PbNa2O2 [Pbcn], at a temperature of 300 K by r²SCAN => lattice thermal conductivity 1.0 W/(m K), isotopically pure lattice thermal conductivity 1.1 W/(m K), lattice thermal conductivity in 100 nm grains 0.89 W/(m K), lattice thermal diffusivity 0.50 mm²/s, isochoric heat capacity 2.11 MJ/(m³ K), heat capacity weighted anharmonic linewidth percent of frequency 5.6
corundum-type Tm2S3, at a temperature of 300 K by r²SCAN => lattice thermal conductivity (a) 5.7 W/(m K), lattice thermal conductivity (b) 5.7 W/(m K), lattice thermal conductivity (c) 7.3 W/(m K)
ferroelectric RbH2PO4 [Fdd2], at a temperature of 300 K by r²SCAN => lattice thermal conductivity 1.7 W/(m K), isotopically pure lattice thermal conductivity 1.7 W/(m K), lattice thermal conductivity in 100 nm grains 1.5 W/(m K), lattice thermal diffusivity 0.98 mm²/s, isochoric heat capacity 1.72 MJ/(m³ K), heat capacity weighted anharmonic linewidth percent of frequency 4.4
K2Mg2Si2O7 [P-31m], at 300 K by r²SCAN => lattice thermal conductivity (a) 6.1 W/(m K), lattice thermal conductivity (b) 6.1 W/(m K), lattice thermal conductivity (c) 9.0 W/(m K)